Computed values

- Sc5CoGa2 in Pbam, no. 55: r2SCAN meta-GGA modulus of rigidity 43 GPa, Young's modulus 109 GPa
- Na7CuSi8O8N8 in P1, no. 1: r2SCAN+rVV10 modulus of rigidity 65 GPa, Young's modulus 163 GPa
- Cu7S4 in P1, no. 1: r2SCAN meta-GGA modulus of rigidity 19 GPa, Young's modulus 52 GPa
- zinc fluorozirconate in R-3, no. 148: r2SCAN meta-GGA modulus of rigidity 23 GPa, Young's modulus 43 GPa
- Sc6HfNb5O24 in P-1, no. 2: r2SCAN meta-GGA modulus of rigidity 63 GPa, Young's modulus 165 GPa
- B33 titanium nickelide in Cmcm, no. 63: r2SCAN meta-GGA modulus of rigidity 45 GPa, Young's modulus 124 GPa [lab value: TiNi (austenite, Pm-3m): Young's modulus = 83 GPa (approximate value); TiNi (phase not stated): shear modulus = 27 GPa (parent (austenite) phase)]
- Rb3Mg4Au3Sb2O12 in C2/m, no. 12: r2SCAN meta-GGA modulus of rigidity 50 GPa, Young's modulus 131 GPa
- K2Ca5S2 in P-3m1: r2SCAN+rVV10 modulus of rigidity 7 GPa, Young's modulus 18 GPa
- Cs2LiAlAs2 in Ibam, no. 72: r2SCAN meta-GGA modulus of rigidity 14 GPa, Young's modulus 35 GPa
- TaNbSi4 in P6422: r2SCAN meta-GGA modulus of rigidity 155 GPa, Young's modulus 366 GPa
- MoSi2O7 in Cc, no. 9: r2SCAN+U modulus of rigidity 26 GPa, Young's modulus 54 GPa
- CaTiF5 in C2/c, no. 15: r2SCAN+U+rVV10 modulus of rigidity 29 GPa, Young's modulus 78 GPa